Task: estimate the r2SCAN+U result for InCr(BO3)2 [R-3].
Answer: width of the fully spin-polarized energy window below the VBM 0.81 eV and energy separation between the spin-up and spin-down conduction band minima 0.48 eV

Task: estimate the r2SCAN+U result for Na2NiCoF6 [P21/c].
Answer: width of the fully spin-polarized energy window below the VBM 0.81 eV and energy separation between the spin-up and spin-down conduction band minima 0.27 eV

Task: estimate the r2SCAN+rVV10 result for Cs2NaCmI6 [Fm-3m].
Answer: width of the fully spin-polarized energy window below the VBM 0.00 eV and energy separation between the spin-up and spin-down conduction band minima 0.72 eV

Q: What does r2SCAN+rVV10 give for KCeSiS4 [P2_1]?
A: The width of the fully spin-polarized energy window below the VBM is 1.49 eV and the energy separation between the spin-up and spin-down conduction band minima is 0.71 eV.

Q: What does r2SCAN+rVV10 give for SrEuH2I2 [P4mm]?
A: The width of the fully spin-polarized energy window below the VBM is 2.33 eV and the energy separation between the spin-up and spin-down conduction band minima is 0.44 eV.

Q: What does r2SCAN+U give for MnReF6 [R-3]?
A: The width of the fully spin-polarized energy window below the VBM is 0.96 eV and the energy separation between the spin-up and spin-down conduction band minima is 1.47 eV.

Q: What does r2SCAN+U give for MgCoO3 [Pnma]?
A: The width of the fully spin-polarized energy window below the VBM is 0.28 eV and the energy separation between the spin-up and spin-down conduction band minima is 0.50 eV.

Q: What does r2SCAN+rVV10 give for europium(II) bromide [P4/n]?
A: The width of the fully spin-polarized energy window below the VBM is 3.27 eV and the energy separation between the spin-up and spin-down conduction band minima is 0.51 eV.

Q: What does r2SCAN+U give for La5V2O12 [C2]?
A: The width of the fully spin-polarized energy window below the VBM is 1.26 eV and the energy separation between the spin-up and spin-down conduction band minima is 0.07 eV.

Task: estimate the r2SCAN+rVV10 result for C14H12CoN2O10 [P-1].
Answer: width of the fully spin-polarized energy window below the VBM 0.36 eV and energy separation between the spin-up and spin-down conduction band minima 0.01 eV

Task: estimate the r2SCAN+U+rVV10 result for vanadium(IV) sulfate [C2/m].
Answer: width of the fully spin-polarized energy window below the VBM 0.16 eV and energy separation between the spin-up and spin-down conduction band minima 0.98 eV

Task: estimate the r2SCAN+U result for GaAlCrF6 [C2].
Answer: width of the fully spin-polarized energy window below the VBM 1.86 eV and energy separation between the spin-up and spin-down conduction band minima 0.71 eV